formula  space group  system  theory  calculated energy band gap [eV]  experiment
O1-NiO2  P-3m1  +1.5% shear strain between [11-20] and [0001]  r²SCAN  1.16  -
Ge₃S₅Se  No. 8  ε_biax = +1% in the (001) plane  HSE  0.97  -
Zn₃CdS₃Te  No. 8  +1.5% axial strain in the [100] direction  DFT-LDA  0.00  -
ordered WSe₁.₅Te₀.₅  No. 156  ε_biax = +1.5% in the (0001) plane  M06-SX  1.09  -
InCu₂Au  No. 123  -  HSE  0.00  -
AgBa₂  No. 140  constrained to the Ca₂Ag lattice  r²SCAN  0.00  -
Al₂In₄P₃As₃  No. 156  under an applied pressure of 4 GPa  PBE0  2.38  -
ordered ZnS₀.₅Se₀.₅  No. 156  +1.5% axial strain in the [0001] direction  HLE17  2.44  -
ordered Ta₀.₅Nb₁.₅Ni  No. 38  ε_biax = -0.8% in the (100) plane  HISS  0.00  -
NbTaO₂Br₄I₂  No. 8  -  HSE06+D3(BJ)  1.77  -
FeB-type MnB  Pnma  -2% biaxial strain in the (100) plane  r²SCAN  0.00  unstrained MnB (Pnma): band gap 0 eV (a metal, no gap)
LaHTeSe  Pm  -  GGA-PBEsol  1.67  -
GaZnHfMg  No. 47  ε_biax = +2.25% in the (010) plane  HSE  0.00  -
NbInF₆  No. 225  -  RS-DDH  6.50  -
Li2Ag2SeTe  P-6m2  -  r2SCAN0  1.41  -
PbSn₂C  No. 122  -  SG4  0.00  -